According to LAK, In2YAlN4 (Cm) has a hole effective mass mh* harmonically averaged over directions of 1.456 m0.

At the DFT (PBEsol) level, Sb2CoFeO6 (R3) (remark: doubtful) shows a magnetization M of 0.50 μB per atom.

According to DFT (PBEsol), Al2GaP2As (P3m1) has a calculated Eg of 1.14 eV.

At the rev-vdW-DF2 level, SnGe3Se3Te (Pm) (remark: without LO-TO splitting) shows a highest-frequency Γ mode without LO–TO splitting of 207 cm-1.

According to optB88-vdW, scandium aluminate (R32) (uniaxial strain ε = -2.4% along [0001]) (remark: doubtful) has a conduction-band effective mass of 1.30 m0.

According to DFT (PBE), KLiH2Te2 (Pm) has a ΔHf of -0.44 eV/atom.

At the PBE+D3(BJ) level, tungsten sulfoselenide (Cm) shows a unit-cell parameter a of 5.573 Å, a cell parameter along the b axis of 9.647 Å, a cell length c of 6.508 Å, a ρ_calc of 8.724 g/cc, a mean NN distance of 2.448 Å and a lattice parameter β (conventional cell) of 105.8 deg.

At the DFT (LDA) level, ordered Mg0.5Cd0.5Te (P4/mmm) (uniaxial strain ε = -1% along [001]) shows an avg. transverse strain εT of 0.256 %.

According to DFT (PBE), fluorite zirconia (under an applied pressure of 10 GPa) has a unit-cell parameter a of 5.052 Å, a ρ_calc of 6.347 g/cc, a mean NN distance of 2.188 Å, a minimum first-shell distance around O of 2.188 Å, a longest center-to-vertex distance in the O coordination polyhedron of 2.188 Å and a volume change of -3.829 %. Experimentally, ZrO2 (cubic, Fm-3m) at ambient pressure has a density of 6.09 g/cm³ (theoretical (fully dense)). Experimentally, ZrO2 (fluorite, Fm-3m) at ambient pressure has a = 5.07 Å.

At the r2SCAN+rVV10 level, orthorhombic lanthanum tantalate ([100], [010] shear strain component = +3.6%) (remark: doubtful) shows a hole effective mass mh* harmonically averaged over directions of 2.801 m0.

According to DFT (PBEsol), Cs2LiInCl6 (P4/mmm) (uniaxial strain ε = +1.2% along [110]) has a unit-cell parameter a of 5.166 Å, a cell length c of 10.54 Å, a ρ_calc of 3.543 g/cc, a mean NN distance of 2.697 Å, a minimum first-shell distance around Cs of 3.424 Å and a longest center-to-vertex distance in the Cs coordination polyhedron of 3.424 Å.

At the DFT (PBEsol) level, AgLiO (P4/mmm) (remark: without LO-TO splitting) shows a highest-frequency Γ mode without LO–TO splitting of 569 cm-1.

According to DFT (PBE), NbWS3Te (P3m1) (-3% biaxial strain in the (0001) plane) has a N(E) within ~0.2 eV of EF of 0.310 states/eV per atom.

According to PET-OMat-S (machine-learned potential), Ti2TaVSi4 (Pmmm) (uniaxial strain ε = -1.2% along [100]) has a cell volume per atom of 14.6 Å³/atom.

At the DFT (PBE) level, BaPbTi2O6 (P4mm) shows a calculated minimum direct band gap of 2.286 eV.

At the DFT (PBE) level, Pd5PtGeSi2 (Amm2) shows a ρ_calc of 10.54 g/cc, a mean NN distance of 2.483 Å, a unit-cell parameter a of 3.619 Å, a cell length c of 6.637 Å and a mean distance d_avg of the 12 nearest atoms from the Pt site of 2.822 Å.